With PBEsol, we obtain for TaRu₅ (Cmmm) a mean density of states in a window of roughly ±0.2 eV centred on EF of 0.996 states/eV per atom, a Hill shear modulus of 147.8 GPa, an E_VRH of 382.8 GPa, a Hill-averaged Poisson ratio of 0.295, a vL (polycrystal) of 6.135 km/s and a polycrystalline transverse sound velocity of 3.308 km/s.
With SCAN, we obtain for CsRbGeBrCl₃ (Imm2) (remark: doubtful: it includes the strain energy of another functional's geometry) an E_mix (ref. CsRbGeBr₄ and CsRbGeCl₄, both I4mm) of 14.62 meV atom⁻¹.
Calculations on Mo₂IrSi₃ (P4/mmm) (biaxial ε∥ = +1%, (110) plane) with r²SCAN yield a calculated band gap of 0.0 eV.
With r²SCAN, we obtain for ordered Hf₀.₅Zr₀.₅Mo (Fm3̄m) (fixed HfTaMo₂ cell) (remark: doubtful) an electron-phonon coupling constant λ of 2.454 and a mean free path le of conduction electrons at 300 K of 1.468 nm.
Calculations on Zn3In3As2PTe3 (Cm) with vdW-DF2 yield an enthalpy of formation of -0.4 eV per atom.
With PBEsol, we obtain for ScHfIrPd (F-43m) a mean density of states in a window of roughly ±0.2 eV centred on EF of 0.677 states/eV per atom, a Fermi velocity averaged over the Fermi surface of 4.634 10⁵ m/s, a Hill shear modulus of 42.08 GPa, an E_VRH of 116.8 GPa, an elastic stiffness c11 of 201.4 GPa and an elastic stiffness c12 of 159.2 GPa.
With LDA, we obtain for NiAl₅ (P3̄m1) a mean density of states in a window of roughly ±0.2 eV centred on EF of 0.385 states/eV per atom.
Calculations on cadmium germanium nitride (I4̄m2) with rev-vdW-DF2 yield a mean density of states in a window of roughly ±0.2 eV centred on EF of 0.127 states/eV per atom.
Calculations on ordered Sr₀.₅Ca₀.₅RuP (Imma) with optB88-vdW (remark: doubtful: the cell and its end members may not have kept one structure) yield an E_mix (ref. SrRuP and CaRuP, both P4/nmm) of 13.66 meV atom⁻¹.
With HSE06, we obtain for Nb₃C₂ (P4/mbm) an enthalpy of formation of -0.3 eV per atom.
Calculations on AgAlSiS₄ (I4̄) with TASK yield a hole effective mass mh* harmonically averaged over directions of 1.603 m_0.
Calculations on ordered In₀.₂Al₀.₈Sb₀.₂As₀.₈ (R3m) (biaxial ε∥ = +1%, (112̄0) plane) with r²SCAN yield a strain energy per atom of 2.197 meV atom⁻¹ and an average in-plane stress (tensile positive) of 1.382 GPa.
Calculations on ordered Ba₀.₂₅Sr₀.₇₅O (Pm3̄m) with HSE06 yield a calculated band gap of 3.9 eV.
With PET-OMAD-S (machine-learned potential), we obtain for BaLa₃Pd (Pm3̄m) (remark: without LO-TO splitting) a maximum zone-center phonon frequency (no LO-TO splitting) of 152 cm^-1.
With rigid-ion Morse (force field), we obtain for MgZn2O3 (P3m1) (+3% biaxial strain in the (0001) plane, other dimensions held) a strain energy per atom of 19.92 meV atom⁻¹ and an average in-plane stress (tensile positive) of 8.396 GPa.
With HSE06, we obtain for Ga4AlAsBi4 (R3m) (on the lattice of Ga4AlAsSb4) a mean density of states in a window of roughly ±0.2 eV centred on EF of 0.032 states/eV per atom.